DFT results

compound  symmetry  method  remark  static dielectric constant
Se2SnSr  R-3m  PBEsol  doubtful  33.2
Cs2S2Se2SrZn2  C2/m  PBEsol  -  10.0